Calculated properties

Within r²SCAN, the (010) surface of Tl5F3Br2 (C2/m) (4.3 Å film) is found to have an ionization potential (IP) of 5.61 eV.
Within GGA-PBEsol, the cubic Ca3Ni4In4(001) surface (#217) (slab thickness = 11.5 Å) is found to have an electron work function of 4.16 eV.
Within GGA-PBEsol, hexagonal MgPdGa (#189) is found to have a V/N of 16.0 Å³/atom.
orthorhombic Al3In2P3Sb2 (#44) was studied in r²SCAN, where its avg. distance from Al to its 4 NNs equals 2.520 Å.
A neutral vacant carbon site (next to 6 Ta) in trigonal TaWC (#164) (48-atom supercell, referenced to the pure elements) was studied in r²SCAN, where its E_f equals 3.36 eV.
Within r2SCAN+D3(BJ)+SOC, monoclinic In2Ga4Te5Se (#8) is found to have a mh* (harmonic average over directions) of 0.349 m0.
A zinc-on-aluminum substitution in rhombohedral Zr2V3Al (#166) (substitution level 1/4) was studied in r²SCAN, where its substitution energy E_sub equals 0.52 eV.
Within GGA-PBEsol, monoclinic LaLuW2O8 (#5) is found to have a density of states within about 0.4 eV of the Fermi energy of 0.426 states/eV per atom and an energy relative to the composition-weighted average of LuWO4 and LaWO4 in their C2/c forms of 12.37 meV atom⁻¹.
monoclinic LaAgSeTe (#14) was studied in PET-OMat-S (machine-learned potential), where its GH equals 19.24 GPa, its VRH Young's modulus equals 50.82 GPa and its Poisson's ratio from the Hill-averaged bulk and shear moduli equals 0.320.
the alpha-magnesium sesquicarbide(100) surface (slab thickness = 10.5 Å) was studied in r²SCAN, where its surface formation energy equals 1.52 J m⁻².
A plutonium-on-uranium substitution in orthorhombic UH2O4 (#64) (substitution level 1/8) was studied in OFR2, where its calculated energy of the lowest unoccupied state relative to the highest occupied state equals 0.778 eV.
Within PBEsol+SOC, a zirconium-on-copper substitution in wurtzite-stannite Cu2CdSiS4 (doped with 25% zirconium) (remark: doubtful) is found to have a M_tot per cell of 0.333 μB, a maximum local spin moment of 0.138 μB and a largest orbital moment magnitude on any atom of 0.007 μB.
The (111) surface of CaTl3 (Pm-3m) (11.0 Å film) was studied in HSE06 (remark: doubtful: it includes the strain energy of another functional's geometry), where its surface formation energy equals 0.41 J m⁻².
Within LDA, the monoclinic GaAl3N2P2(010) surface (#8) (slab thickness = 5.2 Å) is found to have a CBM depth below vacuum of 4.14 eV.
Within PET-OMat-S (machine-learned potential), the (001) surface of Ta5NbMo6 (Immm) (13.5 Å film) is found to have a surface formation energy of 2.61 J m⁻².
the monoclinic Nb4W3Mo4(110) surface (#12) (slab thickness = 4.4 Å) was studied in HISS, where its density of states within about 0.2 eV of the Fermi energy equals 0.773 states/eV per atom.